Simulation summary

## tetraphosphorus hexasulfide in No. 216
r2SCAN+rVV10 results
ρ: 2.03 g/cm³
energy above the convex hull of competing phases: 87 meV atom⁻¹
E_coh per atom: 3.39 eV/atom

## ordered Mg0.75Zn2.25As2 in No. 24, NM calculation
r2SCAN+rVV10 results
volume per atom: 20.8 Å3/atom

## Cs2SnH6 in No. 225
r²SCAN results
magnetic moment per atom: 0.00 Bohr magnetons per atom

## RbHf6(CN2)2F21 in C2/m
r2SCANh results
remark: without LO-TO splitting
highest optical phonon frequency at Γ: 2249 1/cm

## AlCrP2O2N4 in P-1
r²SCAN results
largest atomic magnetic moment: 2.37 μ_B
saturation magnetization: 0.00 T
ferromagnetic stabilization energy relative to the lowest competing magnetic order: -29 meV per magnetic atom

## FeCo4Ir in No. 123
r2SCAN, at 300 K with vibrations results
V(300 K) from r2SCAN with phonon contributions: 11.92 Å3/atom

## NdTh in No. 166
r2SCAN+rVV10 results
remark: 4f moments left out
magnetic moment per atom: 0.00 Bohr magnetons per atom

## beryllium orthosilicate in No. 122, temperature: 300, grain: 20
r²SCAN results
phonon thermal conductivity κph in the direction where it is highest, from the Boltzmann equation with r2SCAN at 300 K: 85.62 W/m·K
average lattice thermal conductivity κL at 300 K without isotope scattering (Boltzmann transport equation, r2SCAN): 86.26 W/m·K
Γ_4ph/Γ_total of heat-carrying phonons at 300 K (r2SCAN, BTE): 2.0 %
phonon mean free path at 50% cumulative lattice thermal conductivity at 300 K (BTE, r2SCAN): 124.7 nm
phononic thermal conductivity κph parallel to the crystallographic a axis at 300 K from the BTE at the r2SCAN level: 85.62 W/m·K
b-axis lattice thermal conductivity at 300 K from the Boltzmann transport equation with r2SCAN: 85.62 W/m·K

## TaVIr2Ge2 in No. 115
r²SCAN results
volume per atom: 17.1 Å3/atom

## Li2NiIn2O5 in No. 15
HSE results
calculated energy gap: 3.19 eV

## TaRe2B in No. 62
Meep, on r2SCAN results
extinction ratio of the wire-grid polariser at a wavelength of 365 nm: 45.5 dB
transmittance of the wire-grid polariser at a wavelength of 365 nm: 61 %

## MgSb2Te4 in R-3m
phonons at Γ and the response to a field (r2SCAN+rVV10) results
static relative permittivity supplied to AMSET: 72.3
effective polar optical phonon energy: 19 meV

## NaAg3Bi2Ni4V6O24 in No. 24
r2SCAN+U results
ρ: 5.80 g/cm³
energy above the convex hull of competing phases: 16 meV atom⁻¹

## LaRuIrB2 in No. 22
r²SCAN results
formation energy: -0.76 eV/atom

## Ni2FeS3 in No. 20
r²SCAN results
largest atomic magnetic moment: 3.20 μ_B
saturation magnetization: 0.00 T
ferromagnetic stabilization energy relative to the lowest competing magnetic order: -75.5 meV per magnetic atom

## W2Re4Ir in No. 63
r²SCAN results
magnetic moment per atom: 0.00 Bohr magnetons per atom

## ordered Sc0.5Al0.5Zr6N8 in No. 123
r²SCAN results
volume per atom: 12.3 Å3/atom

## Sc4ZrP5 in P63/mmc
PBEsol with the coupling to phonons results
γ: 11.67 mJ/(mol K²)

## CsYAgTe3 in No. 63
r2SCAN, from the optical spectrum results
ωp,intra: 2.05 eV

## Ca3La7Ce3N13 in No. 8, (010) surface
r²SCAN results
surface formation energy: 1.33 J/m²

## VRuIr6 in Pm-3m
r²SCAN results
volume per atom: 13.9 Å3/atom

## HfTi2O6 in No. 60
HSE results
calculated min. direct gap: 4.50 eV
calculated E_gap with SO coupling: 4.50 eV
ρ: 6.30 g/cm³
energy above the convex hull of competing phases: 39 meV atom⁻¹

## LiMnSe2 in P-3m1
r²SCAN results
ρ: 4.81 g/cm³
energy above the convex hull of competing phases: 10 meV atom⁻¹
E_coh per atom: 3.48 eV/atom
N(EF): 0.43 per eV per atom

## Sc3GeTe2 in No. 71
r2SCAN+rVV10 results
ρ: 5.38 g/cm³
energy above the convex hull of competing phases: 18 meV atom⁻¹
E_coh per atom: 4.88 eV/atom
N(EF): 0.39 per eV per atom